Crystal	System	Method	Remark	Result
PhSH adsorbed on hydroxylated anatase TiO2(001), with 4.7 terminal OH per nm²	molecularly adsorbed at 0.78 per nm²	r2SCAN+rVV10	the real surface's reconstruction is left out	surface distortion energy 0.06 eV; adsorbate deformation energy 0.03 eV; interaction energy between the distorted adsorbate and distorted surface -0.91 eV; nonlocal correlation contribution to the adsorption energy (dispersion) -0.40 eV
MeSO3H adsorbed on Ru(0001), with a quarter layer of O in hcp hollows (2×2)	molecularly adsorbed at 0.99 per nm²	r2SCAN+rVV10	at best metastable, as a reacted form is lower in r2SCAN+rVV10	surface distortion energy 0.06 eV; adsorbate deformation energy 0.25 eV; interaction energy between the distorted adsorbate and distorted surface -1.72 eV; nonlocal correlation contribution to the adsorption energy (dispersion) -0.41 eV
PH2(tBu) adsorbed on hydroxylated α-Al2O3(0001), with 15.3 bridging OH per nm²	molecularly adsorbed at 0.73 per nm²	r2SCAN+rVV10	-	surface distortion energy 0.03 eV; adsorbate deformation energy 0.01 eV; interaction energy between the distorted adsorbate and distorted surface -0.57 eV; nonlocal correlation contribution to the adsorption energy (dispersion) -0.30 eV
atomic N adsorbed on amorphous HfO2 with 6.7 F per nm²	surface coverage 0.84 /nm²	r2SCAN+rVV10	one small patch, and a learned potential made the glass; the surface is metastable, as it has a lower form; a bond of the surface opens	surface distortion energy 2.08 eV; interaction energy between the distorted adsorbate and distorted surface -3.71 eV; nonlocal correlation contribution to the adsorption energy (dispersion) -0.08 eV; adsorption-induced change in zero-point energy 0.11 eV; top harmonic vibrational wavenumber of the adsorbate 1107 cm⁻¹
Pt(PF3)4 adsorbed on hydroxylated α-cristobalite SiO2(101) with 4.9 single Si–OH groups per nm²	molecularly adsorbed at 0.61 per nm²	r2SCAN+rVV10	-	surface distortion energy 0.03 eV; adsorbate deformation energy 0.03 eV; interaction energy between the distorted adsorbate and distorted surface -0.79 eV; nonlocal correlation contribution to the adsorption energy (dispersion) -0.47 eV
COF2 adsorbed on bare Cu(111)	coverage 1.14 per nm², intact	r2SCAN+rVV10	-	surface distortion energy 0.00 eV; adsorbate deformation energy 0.00 eV; interaction energy between the distorted adsorbate and distorted surface -0.26 eV; nonlocal correlation contribution to the adsorption energy (dispersion) -0.17 eV; adsorption-induced change in zero-point energy 0.00 eV; top harmonic vibrational wavenumber of the adsorbate 1913 cm⁻¹
TiCl4 on fluorinated rutile SnO2(110) (4.7 terminal F and 4.7 bridging F per nm²)	molecularly adsorbed at 0.78 per nm²	r2SCAN+rVV10	the gap nearly closes, so it's sensitive to the cell and method	surface distortion energy 0.21 eV; adsorbate deformation energy 0.92 eV; interaction energy between the distorted adsorbate and distorted surface -1.69 eV; nonlocal correlation contribution to the adsorption energy (dispersion) -0.43 eV; adsorption-induced change in zero-point energy 0.02 eV; top harmonic vibrational wavenumber of the adsorbate 454 cm⁻¹
GaMe3 adsorbed on amorphous Si2N2O with 1.7 NH2, 3.4 OH and 3.4 NH per nm²	molecularly adsorbed at 0.85 per nm²	r2SCAN+rVV10	one small patch, and a learned potential made the glass; the surface is metastable, as it has a lower form	surface distortion energy 0.20 eV; adsorbate deformation energy 0.17 eV; interaction energy between the distorted adsorbate and distorted surface -1.37 eV; nonlocal correlation contribution to the adsorption energy (dispersion) -0.37 eV